Computed values

F adatom on bare GaAs(110) by r2SCAN+rVV10 => nearest Ga neighbor distance in the transition-state geometry of the most favorable hop 2.07 Å, Δz from the clean surface's topmost atom, at the saddle point of the hop with the lowest activation energy 0.37 Å, q_Bader at the saddle point of the easiest hop -0.79 e, Hirshfeld spin moment (absolute value) of the diffusing adatom at the top of the lowest hopping barrier 0.00 Bohr magnetons
simulation model 2 of a non-crystalline SiO2 layer over non-crystalline InGaZnO4, O atom (bonded to 1 H at 1.01 Å, 1 Ga at 1.89 Å and 1 In at 2.19 Å; bonded to the added H; 4.7 Å into the amorphous InGaZnO4 from the interface) at Al on Ga's site with added H (charge +1; 6.3 Å into the amorphous InGaZnO4 from the interface) in a stack by r2SCAN ΔSCF on HSE06 geometries (remark: atoms' shifts narrowly missed their lab check; one small model of the interface; includes a wider rearrangement of the stack) => O 1s XPS peak shift toward higher binding energy from the average position inside the amorphous InGaZnO4 before the defect is introduced 1.38 eV